Crystal, System, Method, Remark, Result
crystalline Ir(acac)3, "hypothetical molecular crystal built by substitution into the Cr analogue's structure, P21/c, 4 f.u. per primitive cell", rev-vdW-DF2, -, d_avg(Ir–O) 2.021 Å; shortest non-bonded O...H distance between molecules 2.29 Å; shortest non-bonded C...H distance between molecules 2.75 Å; shortest nonbonded H...H distance between molecules 2.20 Å; shortest non-bonded Ir...C distance between molecules 4.34 Å
m-ZrO2(-111) hydroxylated with 4.5 bridging OH nm⁻², "ethanol adsorbed, A = 1.33 nm² per cell", HSE06-D3(BJ)//r2SCAN+rVV10, not checked against measurements; includes a rearrangement of the surface, "adsorption energy for molecular (undissociated) adsorption, negative if favorable -1.44 eV"